{"formula": "freestanding (110)-oriented ZrO2 thin film 8 cation layers thick, cut from the ferroelectric orthorhombic Pca2_1 phase", "case": "polar axis c, at +3% biaxial strain, bare", "xc": "one-shot HSE06 on r2SCAN+rVV10 orbitals and geometries", "remark": "not checked against measurements; the k-mesh can miss a band edge", "EA (bulk band edge, mean of both faces) [eV]": 1.33}
{"formula": "antipolar Pbca HfO2 (001) slab in vacuum (6 cation layers)", "case": "indexed on a 10.0 × 5.2 × 5.0 Å cell, bare", "xc": "one-shot HSE06 on r2SCAN+rVV10 orbitals and geometries", "remark": "not checked against measurements; the k-mesh can miss a band edge", "EA (bulk band edge, mean of both faces) [eV]": 2.46}
{"formula": "free-standing (101) slab of tetragonal (P42/nmc) Hf0.5Zr0.5O2 with 5 cation layers", "case": "indexed on a 3.6 × 3.6 × 5.2 Å cell, Hf and Zr in alternate planes, with 5 H2O taken up on each face per 45 Å² cell", "xc": "r2SCAN+rVV10", "remark": "not checked against measurements; some molecules are loosely bound and turn easily; sensitive to the arrangement of H; the k-mesh can miss a band edge", "electron affinity (EA) from the bulk conduction band minimum, higher-vacuum-level face [eV]": 1.44, "bulk-referenced electron affinity (lower-vacuum-level side) [eV]": 0.55}
{"formula": "isolated TiO2(001) slab of 6 cation layers cleaved from bulk anatase (I41/amd)", "case": "2×2 cell, with 6 H2O taken up on each face per 57 Å² cell", "xc": "one-shot HSE06 on r2SCAN+rVV10 orbitals and geometries", "remark": "not checked against measurements; some molecules are loosely bound and turn easily; sensitive to the arrangement of H; one-shot gaps come out too wide in this compound; the k-mesh can miss a band edge", "electron affinity of the surface with the higher vacuum level [eV]": 2.91, "electron affinity relative to the lower of the film's two vacuum levels [eV]": 2.85, "calculated VBM–CBM gap (counting any surface states) [eV]": 3.99}